Q: What does r2SCAN give for a Ga atom (bonded to 6 O; 3.54 Å from the defect) at interstitial H (charge +1; as a hydroxyl; nearest metals Ga at 2.5 Å, Ga at 2.5 Å, Ga at 2.7 Å, Ga at 3.3 Å and Ga at 3.5 Å) in amorphous In-Ga oxide (In:Ga = 1:2) (remark: not checked against measurements; a learned potential made the glass; without the cell's charged background, about 0.2 eV higher per unit of positive charge; with the core hole its sign may differ)?
A: The initial-state Ga 1s core-level shift (CLS) from the mean Ga binding energy in the defect-free film is -0.27 eV and the initial-state contribution to the Ga 1s binding energy shift, referenced to the same atom with no defect present is 0.14 eV.

Task: estimate the ωB97M-V//ωB97X-D3(BJ) result for the gas-phase dissociation GeH2I2⁻ → GeH2I⁻ + I (remark: not checked against measurements).
Answer: dissociation energy (T = 0 K) 1.65 eV

Task: estimate the HSE06 result for Zn on a lattice site (Zn_Si) in Si-I (charge 0, spin 1, about C3v symmetry, nucleus: Si with 4 Si at 2.35 to 2.37 Å, 3.84 Å from the atom with the most spin, mean of 6 alike) (remark: the ground state is unsure; sensitive to the k-mesh; the isotropic part lacks core polarization).
Answer: ²⁹Si principal hyperfine coupling constant (smallest in magnitude) 0.50 MHz, ²⁹Si principal hyperfine coupling constant (intermediate in magnitude) 1.00 MHz and ²⁹Si principal hyperfine coupling constant of largest magnitude -6.10 MHz

Task: estimate the optB88-vdW//rev-vdW-DF2 result for the reaction MoCp2(NH)* + H* → MoCp(NH)* + CpH* on Mo/N-terminated β-Mo2N(001) (remark: this method puts whole depositions too far uphill; the program warned about an electronic state).
Answer: reaction energy for separately adsorbed reactants and products -1.08 eV

Task: estimate the r2SCAN result for the 13 non-hydroxyl O atoms (those within 4 Å of the defect) at interstitial H (charge +1; as a hydroxyl; nearest metals Ga at 2.3 Å, Zn at 2.4 Å, Zn at 2.5 Å, Zn at 2.6 Å and In at 3.1 Å) in amorphous In-Ga-Zn oxide (In:Ga:Zn = 1:1:2) (remark: not checked against measurements; a learned potential made the glass; without the cell's charged background, about 0.2 eV higher per unit of positive charge).
Answer: average initial-state O 1s BE shift vs. the same atoms in the defect-free cell 0.14 eV

Task: estimate the transition-state theory on ωB97M-V//r²SCAN+rVV10 result for the reaction O-[C3H9Si]* + Ru(EtCp)2 → O-Ru(EtCp)* + [C3H9Si]EtCp (Ru(EtCp)2 = bis(ethylcyclopentadienyl)ruthenium) at a full inhibitor layer of (dimethylamino)trimethylsilane (bound by SiMe3(NMe2) + H* → SiC3H9* + C2H7N; 2.7 per nm²), less one molecule per cell, on amorphous Al2O3 surface bearing 7.2 OH groups per nm² (10 Pa gas pressure, 1.11 nm² cell) (remark: not checked against measurements; one patch of a glass that a learned potential made; the slab has a lower form; with estimated vibrations).
Answer: log10 of the rate constant from the adsorbed state in s⁻¹ at 250 °C -24.7

Q: What does PBEsol give for polar orthorhombic (Pca21) ZrO2 with Ga on 6.25% of the cation sites and compensating vacancies on 1.56% of the O sites ((111) film at 0% biaxial strain, one quasi-random Zr30Ga2O63 cell) (remark: not checked against measurements)?
A: The cell length a is 5.250 Å, the cell length b is 5.039 Å and the unit-cell dimension along the c axis is 5.060 Å.

Q: What does HSE06 give for a near-interface Ga dangling bond backed by three N, SiO2 on the polar faces of Al0.25Ga0.75N (0.6 Å into the Al0.25Ga0.75N from interface 1, the metal face, (0001), of Al0.25Ga0.75N against SiO2, total charge 0, reaction: Ga• + HF → Ga-F + H) (remark: one path at one site in one model; the released atom ends up bonded, not free; an end point may not be fully relaxed; the path dips below its end; not checked against measurements)?
A: The final-state energy relative to the isolated neutral dangling bond and gas-phase HF is -1.46 eV.

Task: estimate the LC-ωPBE-D3(BJ)/SMD//B3LYP-D4 with no outer waters result for the aqueous equilibrium [Ag(S2O3)(H2O)]⁻ + S2O3²⁻ ⇌ [Ag(S2O3)2]³⁻ + H2O (ligand, in any protonation state: thiosulfate) (remark: the same calculation in ωB97M-V/SMD missed its lab check; the method's mean absolute error on like measurements is 8.8 log units).
Answer: log stability constant (log₁₀ K) at 25 °C 12.2

Q: What does LAK on r²SCAN geometries give for a Ga atom (bonded to 4 O; 3.28 Å from the defect) at an O vacancy holding two H (charge +2; as one H on metal and a hydroxyl; the missing O was bonded to 1 In, 1 Ga and 1 Zn; nearest metals Zn at 1.9 Å, In at 2.1 Å, Ga at 2.7 Å, Zn at 3.4 Å and Zn at 3.4 Å) in a-InGaZnO4 (low density, 5.53 g/cc) (remark: such values missed their lab check; a learned potential made the glass)?
A: The gallium-71 quadrupolar coupling C_Q is 16.5 MHz.

Q: What does RPBE give for an adsorbed Si atom on Pd-terminated Pd2Si(10-11) (Fe2P type) (bulk-truncated surface, most stable termination) (remark: the same calculation in r2SCAN missed its lab check on pure metals' adatoms; the crystal distorts easily, so it may depend on the cell; the path runs obliquely to this direction)?
A: The migration energy barrier in the [010] direction is 0.61 eV, the E_a of diffusion ∥ [010], formation energy included, stoichiometric crystal at 300 °C is 1.40 eV, the diffusion barrier E_m perpendicular to [010] is 0.61 eV and the E_f + E_m, diffusion ⊥ [010], stoichiometric, 300 °C is 1.40 eV.

Q: What does rev-vdW-DF2 give for the surface reaction [Mo((CH3)3CN)(N(CH3)2)]_ad → [Mo(N(CH3)2)]_ad + [(CH3)3CN]_ad on the (111) facet of Mo?
A: The breaking Mo-N bond distance at the TS is 3.08 Å, the abs(ν_imag) at the TS, rigid slab is 39 cm⁻¹, the net QTAIM charge on the adsorbate in the transition state is -1.21 e and the ZPVE correction to the forward barrier height is -0.03 eV.